Q: What does PBEsol give for substitutional vanadium on the C site in 3C-SiC (net charge +3, off-centre V in the optimised geometry, akin to an interstitial with an adjacent vacancy)?
A: The on-site force constant of V (softest direction) is 26.2 eV/Å², the on-site force constant of V (intermediate direction) is 30.6 eV/Å² and the on-site force constant of V (stiffest direction) is 30.6 eV/Å².

Task: estimate the PBEsol result for substitutional vanadium on the Mg site in B1 MgO (uncharged, 3 unpaired e⁻).
Answer: on-site force constant of V (in any direction) 17.2 eV/Å²